Calculated properties

According to r2SCAN+rVV10, a B atom (in BH2; bonded to 2 H, and to 3 Al of the surface) of the adsorbed product of the step BH3 → BH2* + H* on adsorbate-free Al (111) facet (adsorption density 0.91 nm⁻²) (remark: the product may have lower forms) has a minimum bond distance r_min(B–H) of 1.20 Å, a longest B–H bond length of 1.24 Å, a distance from B to the nearest surface Al atom of 2.15 Å, a d_max(B–Al_surf) of 2.18 Å and a z − z(top heavy atom of the adsorbate-free surface) of 1.4 Å.
According to HISS, O at an interstitial site near the interface between (11-20)-oriented 4H-SiC and its SiO2 overlayer (0.0 Å deep in a-SiO2 from interface 1, 3 Si bonded in charge state +2, 2 Si bonded in charge state -2, E_F = VBM of 4H-SiC, O2-molecule chemical potential) (remark: one site in one model; includes a wider rearrangement of the stack; the defect moves or rebonds away from this site; its depth differs with its charge; not checked against measurements) has an E_f (q = +2) of -3.63 eV and an E_f (q = +1) of -2.04 eV.
According to optB88-vdW on rev-vdW-DF2 geometries, an ordered monolayer of the thiol C18H38S (R-SH → RS* + ½ H2, R = octadecyl) on Ni(111) (clean surface) (areal density 4.81 nm⁻², 1-molecule supercell) (remark: not checked against measurements; noisy by about 0.05 eV) has a bare-surface work function Φ_0 of 5.40 eV.
According to RPBE, Mn-decorated Σ5 (310)[001] symmetric tilt GB in face-centred cubic Ir (boundary loaded with 1.07 solute atoms per nm²) (remark: the same calculation in r2SCAN missed its lab check; the functionals disagree on the sign) has a segregation energy at the most stable site, relative to the most stable site in bulk Ir (negative = bound) of -0.10 eV.
At the transition-state theory on r2SCAN+rVV10 with PBEsol's prefactor level, a single Mn adatom on V(110) (remark: this method missed its lab check on barriers; functionals disagree on its spin; the slab's magnetism may be an artefact; only a scale, as the barrier is under 3 kT) shows a hopping rate per path in the easiest direction at 400 °C of 1.6e+11 s⁻¹.
At the ωB97M-V//ωB97X-D3(BJ) (ωB97X-V for some structures) level, the gas-phase oxidative addition RuCl4 + H2O → RuH(OH)Cl4 (remark: this method missed its lab check on transition metals' reaction enthalpies; a ground state's spin is unsure; a structure keeps a stray imaginary mode; spin-contaminated; a species has a lower, rearranged form; the path may end in a higher isomer of the product) shows an enthalpy of reaction at 298 K of 276.9 kJ/mol, a Gibbs free energy of reaction at 100 °C and 1 bar of 315.7 kJ/mol, a Gibbs free energy of reaction at 200 °C and 1 bar of 326.1 kJ/mol, a Gibbs free energy of reaction at 300 °C and 1 bar of 336.3 kJ/mol and a Gibbs free energy of reaction at 400 °C and 1 bar of 346.3 kJ/mol.
At the LC-ωPBE-D3(BJ)/SMD//B3LYP-D4 level, the aqueous cleavage of the Si-O bond of Si-OH at a corner of the cage Si4O6, whose other corners bear H (a cluster model of SiO2) by water (microsolvated by 3 additional waters, in pure water, associative channel) (remark: this method missed its lab check) shows a ΔG(separated reactants → reactant complex) at 25 °C of 13.4 kJ/mol, a G(TS1) − G(separated reactants) for Si–O formation at 25 °C of 40.2 kJ/mol, a ΔG(INT1, adduct) at 25 °C relative to separated reactants of 22.6 kJ/mol, a ΔG(separated reactants → adduct Int2) at 25 °C of 46.0 kJ/mol, a G_rel of the 3rd intermediate (adduct, T = 25 °C, zero at isolated reactants) of 23.5 kJ/mol and a TS4 Gibbs energy ΔG referenced to the separate reactants at 25 °C (Si–O bond rupture) of 34.2 kJ/mol.
According to HSE06, an O vacancy plus N close to the interface between SiO2 and the (1-100) face of GaN (depth in a-SiO2 = 0.7 Å, relative to interface 1) (remark: one site in one model; shallow levels aren't counted; the defect moves or rebonds away from this site; includes a wider rearrangement of the stack) has an equilibrium trap charge state with the Fermi level at E_v of GaN of 2 e and a q (E_F at GaN CBM) of -1 e.